First-principles data

DFT-r2SCAN run on Sc3Pd2AuIn3 (space group P-62m, no. 189) finished: quadrupole coupling size (Pd) = 240 MHz, highest NQR line (Pd) = 72.0 MHz, field gradient Vzz (In) = 12.7 ×10²¹ V/m², field gradient's asymmetry (In) = 0.86, quadrupole coupling size (In) = 237 MHz, highest NQR line (In) = 37.1 MHz